Within PBEsol ΔSCF on r²SCAN+rVV10 geometries, a C atom (in C12H15HfO; bonded to 3 H and C; one of 2 alike) of the adsorbed product of the step O-Hf(MeCp)2(OMe)* + H2O → O-Hf(MeCp)2(OH)* + MeOH (earlier: Hf(MeCp)2Me(OMe) binds at O-H and loses Me as CH4) on (101) surface of α-cristobalite SiO2 with a single-silanol density of 4.9 nm⁻² (coverage 0.61 per nm²) (remark: not checked against measurements; the product may have lower forms) is found to have a core-level C 1s binding-energy shift (relative to C bonded to 3 H and C in gaseous Hf(MeCp)2Me(OMe)) of 0.19 eV.